DFT results

When intermetallic Nb2CoGa3 [P6_3/mmc] is calculated with r2SCAN, the incompressibility is 173 GPa. When a (0001)-oriented surface of platinum telluride (Pt3Te2) [P-3m1] is calculated with r2SCAN, the E_vac − EF is 4.66 eV. We ran a fit to the RPA's screening (on r2SCAN's bands) on Ga2GeSe [I-42d] and found that its range-separation parameter is 1.17 Å⁻¹. We ran r2SCAN on La3Ag4Sn4 [Immm] and found that its shear modulus G is 42 GPa and its elastic modulus is 105 GPa. When intermetallic Fe4Al3(001) [I4/mmm] is calculated with r2SCAN, the Ead of H using r²SCAN is -0.06 eV, the E_ads of CH3 (r2SCAN) is 0.32 eV and the E_ads(H) − E_ads(CH3) (r²SCAN) is -0.39 eV. We ran r2SCAN on copper nickel oxide (CuNi2O4) [I4_1/amd] and found that its magnetic moment per atom is 0.14 μ_B/atom. We ran r2SCAN+rVV10 on a (111)-oriented surface of scandium nickel arsenide (Sc2NiAs) [Amm2] (non-spin-polarized) and found that its surface formation energy is 1.40 J/m^2. When potassium zinc fluoride (K4Zn3F10) [I4/mmm] is calculated with r2SCAN+rVV10, the cell volume per atom is 13.8 Å³/atom.